Simulation summary

optB88-vdW gives V6O13 in C2/m a spin moment of V of 0.72 μB and a spin moment of O of 0.11 μB. optB88-vdW gives rock-salt VO in Fm-3m a spin moment of V of 1.72 μB.